Simulation summary

When a surface Hf atom (bonded to 5 O and 2 F, and to F of the adsorbate; 1.4 Å below the adsorbate-free surface's top heavy atom) beside intact adsorbed BF3 on HfO₂(001) (monoclinic, fluorinated, bridging F: 7.6 nm⁻²) (coverage 0.95 per nm²) is calculated with PBEsol ΔSCF on r²SCAN+rVV10 geometries (remark: its lab check passed, but had no case like this; one of several forms of this termination; the surface is metastable, as it has a lower form; less sure for a transition metal in a compound), the Hf 4f7/2 binding energy shift relative to the substrate peak is 0.68 eV.
We ran r²SCAN molecular dynamics on the recoil ejection of SiBr from the surface of H-terminated Si(100)-(2×1) (initially one H per dimer atom) with 0.8 H atoms per nm² replaced by Br (kick along the outward normal to the group SiBr as a whole, which has 3 Si-Si bonds to the surface and whose Si lies 2.08 Å below the highest atom, 1.18 nm² cell at 0 K, one trajectory after a recoil of 19.06 eV) and found that its increase in potential energy at t = 72.03 fs is 8.36 eV, its increase in potential energy at t = 85.81 fs is 9.36 eV and its increase in potential energy at t = 98.13 fs is 9.86 eV.
When the band of the O-H stretch of hydrogen-bonded OH bonded to Si (one mode per cell) at the reacting site after the step O-H* + MoCl5 → O-MoCl4* + HCl on α-cristobalite SiO₂(101) surface with 4.9 single silanol groups per nm² (1.6 nm² cell) is calculated with DFT-PBEsol (remark: not checked against measurements; the product may have lower forms), the per-cell infrared absorption intensity for light polarized normal to the surface is 77 km/mol.
When an O atom (neighbours In at 2.02 Å (which has 4 O), In at 2.09 Å (5 O), In at 2.16 Å (5 O); 2.61 Å from the defect) at an O vacancy (charge 0; the missing O was bonded to 1 In, 1 Ga and 1 Zn; nearest metals Zn at 1.6 Å, Ga at 1.6 Å, In at 2.2 Å, Ga at 3.2 Å and Ga at 3.7 Å) in amorphous In-Ga-Zn-O (In:Ga:Zn = 3:2:1) is calculated with DFT (r2SCAN) (remark: such values missed their lab check; a learned potential made the glass), the oxygen-17 quadrupolar coupling C_Q is 4.91 MHz and the ηQ is 0.43.
When the ligand transfer F* + SiCl4 → Cl* + SiFCl3, which hands Cl to a top Ga atom (originally bonded to 5 F; already with 2 Cl in place of as many F) on GaF₃(011̄2) surface at its five-coordinated site (2.01 nm² cell) is calculated with ωB97M-V//r²SCAN+rVV10 (remark: not checked against measurements; other bonds change too), the ΔE from separated reactants to adsorbed products, prior to desorption is -1.07 eV.
When Al₂La with an amorphous structure (melt-quenched) is calculated with DFT-PBEsol (remark: a learned potential made the glass), the ρ is 4.48 g/cm3 and the volume change from the Fd-3m crystal with as many atoms (uncertain by 0.5 points or more) is 9.3 %.
When Mn diffusing by the vacancy mechanism in RhAl in Pm3̄m, #221 (on Rh's site, paired with a vacancy of Rh) is calculated with DFT (r2SCAN) (remark: not checked against measurements), the solute–vacancy binding energy (positive = attractive) is -0.09 eV.
We ran LC-ωPBE-D3(BJ)/SMD//B3LYP-D4 on B–N bond breaking in the BN model cluster B(NH₂)₂–NHB(NH₂)₂ by HF₂⁻ in water (3 further explicit waters, etchant at 1 mol/L, associative path) (remark: this method missed its lab check; in ωB97M-V/SMD it lies below a neighboring minimum, so is no barrier from that side) and found that its relative Gibbs energy of TS2 (hydrogen transfer, 25 °C, separated reactants as zero) is 49.3 kJ/mol and its Gibbs free energy change at 25 °C from the isolated reactants to the third transition state (transfer of hydrogen) is 44.9 kJ/mol.
We ran DFT-PBEsol on substitutional Cu on the Ta site at the 1/2⟨111⟩ 71° mixed dislocation in Ta in Im3̄m, #229 (Burgers vector 1/2⟨111⟩, line along ⟨111⟩, glide plane (110), one defect per 8.5 Å of line) and found that its distance between Cu and its closest neighboring atom in the bulk is 2.82 Å and its q_Löwdin(Cu), bulk is 0.68 e.
When a surface Si atom (bonded to 3 N, and to N of the adsorbate; 0.3 Å below the adsorbate-free surface's top heavy atom; one of 2 alike) beside intact adsorbed SiH(NMe2)3 on bare (0001) face of beta-Si₃N₄ (coverage 0.67 per nm²) is calculated with r²SCAN+rVV10 (remark: the surface is metastable, as it has a lower form; at best metastable, as a reacted form is lower), the min. Si-N bond distance is 1.63 Å, the largest bond length d(Si–N) is 1.80 Å and the interatomic distance of the Si-N bond (substrate to adsorbate) is 1.93 Å.
We ran HSE06//r²SCAN+rVV10 on the reaction H(surface) + HI(g) → I(surface) + H2(g) on 4H-SiC(0001̄) with a full H monolayer on the surface C atoms, after 1.0 nm⁻² of the H have been replaced by I (0.98 nm² cell) (remark: r2SCAN+rVV10 missed its lab check on metals; on the hexagonally stacked one of this polytype's two terraces) and found that its integral reaction energy at this coverage, averaged from zero coverage is 0.60 eV.
When Ga on Ge's site next to Sb on Ge's site in diamond-cubic Ge in Fd-3m (at the measured lattice, charge 0, atom: Ga with 3 Ge at 2.41 Å and 1 Sb at 2.61 Å, part of the defect) is calculated with PBEsol ΔSCF on r²SCAN geometries (remark: such values missed their lab check, which had only other elements; one k-point can split like atoms by about 0.3 eV), the ΔEB(Ga 2p) relative to Ga_Ge (q = -1) is 0.40 eV.
We ran harmonic transition-state theory on RPBE//rev-vdW-DF2 on *NH₃ → *NH₂ + *H on PF₃*-precovered Ir(111), 2.9 PF₃* nm⁻² (1.03 nm² cell) and found that its 200 °C forward rate constant, log10(k/s⁻¹) is -0.6, its 300 °C forward rate constant, log10(k/s⁻¹) is 1.7, its 400 °C forward rate constant, log10(k/s⁻¹) is 3.3 and its log10 of the backward rate constant in site⁻¹ s⁻¹ at 300 °C and unit coverages is 6.6.
When gaseous BBrI (name: bromoiodoboron) is calculated with G0W0@ωB97X-D3(BJ)//ωB97X-D3(BJ) (remark: not checked against measurements), the IE of occupied level 13, numbered from the top with degenerate levels merged is 25.2 eV.
When N on O's site near the interface of amorphous Al2O3 on amorphous InGa3Zn2O8 (6.3 Å into the amorphous InGa3Zn2O8 from interface 1, at a site bonded to 1 Ga + 2 In + 1 Zn) is calculated with DFT (r2SCAN) (remark: one site in one model; a metastable level in HSE06; the glass itself may hold the carrier; not converged with the cell's size; the same calculation in HSE06 missed its lab check), the +1/0 CTL referenced to the VBM of amorphous InGa₃Zn₂O₈ is 1.13 eV.
We ran HSE06 (partly with r²SCAN force constants) + T-matrix and Boltzmann transport on a Bi_Ga center in beta-Ga₂O₃ in C2/m, #12 (octahedral Ga site, neutral, 1e20 defects/cm³) (remark: the same calculation in r2SCAN missed its lab check; the longest shear waves are probably too slow) and found that its ⟨τph-def⁻¹⟩ at 1 THz is 2.3 ns⁻¹.